First-principles data

monoclinic TaW2Mo3C3 (space group Cm), neutral C vacancy defect (VC) (next to 2 Mo, 2 Ta and 2 W), 27 atoms per supercell; DFT (r2SCAN); average DOS within approximately ±0.4 eV of the Fermi level 0.441 states/eV per atom
tetragonal ZrNi2Cu (space group I4/mmm); hybrid DFT (HSE06); average DOS within approximately ±0.4 eV of the Fermi level 0.316 states/eV per atom
monoclinic LuWO4 (space group P2/c); DFT (r2SCAN); average DOS within approximately ±0.4 eV of the Fermi level 0.383 states/eV per atom
cubic Au3In4 (space group I-43d), neutral In vacancy defect (VIn), 28 atoms per supercell; hybrid DFT (HSE06) (remark: doubtful); average DOS within approximately ±0.4 eV of the Fermi level 0.272 states/eV per atom
hexagonal PdAuAg6 (space group P-6m2); AM05; average DOS within approximately ±0.4 eV of the Fermi level 0.282 states/eV per atom
SrNi4SbAs2 (space group P4/mmm), neutral O interstitial, 32-atom cell; hybrid DFT (HSE06); average DOS within approximately ±0.4 eV of the Fermi level 0.468 states/eV per atom
Sc4Au2CuGa (space group R-3m), Zn substituting for Ga, 1 in 4; HISS; average DOS within approximately ±0.4 eV of the Fermi level 0.442 states/eV per atom
tetragonal Mg5Zr4 (space group I4/mmm); HSEsol; average DOS within approximately ±0.4 eV of the Fermi level 0.547 states/eV per atom
tetragonal La2Ir4AlSn3 (space group P-4m2), Cd-for-Al substitution (CdAl), sublattice concentration 1/4; hybrid DFT (HSE06); average DOS within approximately ±0.4 eV of the Fermi level 0.481 states/eV per atom
tetragonal MnRhPt6 (space group I4/mmm), neutral Pt vacancy defect (VPt) (site 1 of 2), 32 atoms per supercell; DFT (PBEsol); average DOS within approximately ±0.4 eV of the Fermi level 1.103 states/eV per atom; spin polarization around the Fermi energy -0.62 %; net magnetic moment of the simulation cell (spin only) 0.241 Bohr magnetons; maximum site-projected spin moment 3.901 Bohr magnetons
LiMgPdSn-type CrFeCoGa; r2SCAN-L (remark: doubtful); average DOS within approximately ±0.4 eV of the Fermi level 0.651 states/eV per atom; spin polarization around the Fermi energy 64.27 %; maximum site-projected spin moment 2.215 Bohr magnetons
tetragonal CrRu2Zn (space group P4/mmm), neutral antisite Cr on the Zn sublattice (CrZn), 32 atoms per supercell; DFT (PBEsol) (remark: doubtful); average DOS within approximately ±0.4 eV of the Fermi level 0.930 states/eV per atom; spin polarization around the Fermi energy 5.19 %; net magnetic moment of the simulation cell (spin only) 3.576 Bohr magnetons; maximum site-projected spin moment 1.041 Bohr magnetons